| compound | space group | case | theory | zero-frequency dielectric constant ε(0) given to AMSET | effective phonon energy for polar optical scattering [meV] |
|---|---|---|---|---|---|
| GaKSb4 | Pnma, no. 62 | temperature: 600, bands: hse06, carriers: holes, doping: 19 | phonons at Γ and the response to a field (r2SCAN) | 13.6 | 14 |
| FeSi-type RuSi | P2_13, no. 198 | - | phonons at Γ and the response to a field (r2SCAN) | 49.3 | 46 |
| ZnAs2 | P21/c | - | phonons at Γ and the response to a field (r2SCAN) | 12.8 | 22 |
| SnPbGe2Te4 | R3m, no. 160 | temperature: 600, bands: hse06, carriers: holes, doping: 19 | phonons at Γ and the response to a field (r2SCAN+rVV10) | 195.9 | 17 |
| Ge8Se7S | P-1, no. 2 | - | phonons at Γ and the response to a field (r2SCAN+rVV10) | 18.9 | 26 |
| SbSiTe3 | R-3, no. 148 | temperature: 600, bands: hse06, carriers: holes, doping: 19 | phonons at Γ and the response to a field (r2SCAN+rVV10) | 33.5 | 17 |
| Ga2O3 | Ia-3, no. 206 | temperature: 300, bands: hse06, carriers: electrons, doping: 19 | phonons at Γ and the response to a field (r2SCAN) | 12.4 | 78 |
| BaKSb | F-43m, no. 216 | temperature: 900, bands: hse06, carriers: holes, doping: 19 | phonons at Γ and the response to a field (r2SCAN) | 9.0 | 16 |
| HgS | C2/c, no. 15 | temperature: 600, bands: hse06, carriers: electrons, doping: 19 | phonons at Γ and the response to a field (r2SCAN) | 14.0 | 16 |
| AcP | Fm-3m, no. 225 | temperature: 300, bands: hse06, carriers: electrons, doping: 19 | phonons at Γ and the response to a field (r2SCAN) | 45.0 | 32 |
| ZnRh2Se4 | Fd-3m | temperature: 600, bands: hse06, carriers: electrons, doping: 19 | phonons at Γ and the response to a field (r2SCAN+rVV10) | 15.3 | 20 |
| gamma′-GaSe | - | temperature: 900, bands: hse06, carriers: holes, doping: 19 | phonons at Γ and the response to a field (r2SCAN+rVV10) | 9.0 | 31 |
| SnPbS2 | P2_1/c, no. 14 | temperature: 600, bands: hse06, carriers: electrons, doping: 19 | phonons at Γ and the response to a field (r2SCAN+rVV10) | 32.6 | 30 |
| Cd2SnGeP4 | I-4 | - | phonons at Γ and the response to a field (r2SCAN) | 13.4 | 37 |
| In4TeSe2 | Pnnm | temperature: 600, bands: hse06, carriers: electrons, doping: 19 | phonons at Γ and the response to a field (r2SCAN+rVV10) | 30.9 | 12 |
| CdSb2 | Pna2_1, no. 33 | temperature: 900, bands: hse06, carriers: electrons, doping: 19 | phonons at Γ and the response to a field (r2SCAN) | 13.6 | 13 |
| CdGe6Te7 | R3, no. 146 | temperature: 600, bands: hse06, carriers: holes, doping: 19 | phonons at Γ and the response to a field (r2SCAN+rVV10) | 88.2 | 17 |
| Sr2GeI2 | P2_1/m, no. 11 | temperature: 600, bands: hse06, carriers: holes, doping: 19 | phonons at Γ and the response to a field (r2SCAN+rVV10) | 10.3 | 17 |
| Zn2SrAs2 | P-3m1, no. 164 | temperature: 600, bands: hse06, carriers: electrons, doping: 19 | phonons at Γ and the response to a field (r2SCAN) | 18.2 | 27 |
| CuAsTeSe | Pnma, no. 62 | temperature: 600, bands: hse06, carriers: electrons, doping: 19 | phonons at Γ and the response to a field (r2SCAN+rVV10) | 21.8 | 17 |
| Sc2S3 | Fddd, no. 70 | - | phonons at Γ and the response to a field (r2SCAN) | 19.5 | 46 |
| Ag2InAlTe4 | I-4 | temperature: 600, bands: hse06, carriers: holes, doping: 19 | phonons at Γ and the response to a field (r2SCAN) | 10.8 | 21 |
| pyrite-type ZnSe2 | Pa-3, no. 205 | temperature: 600, bands: hse06, carriers: electrons, doping: 19 | phonons at Γ and the response to a field (r2SCAN+rVV10) | 19.8 | 22 |
| SnGeTe2 | R3m, no. 160 | temperature: 600, bands: hse06, carriers: holes, doping: 19 | phonons at Γ and the response to a field (r2SCAN) | 90.3 | 17 |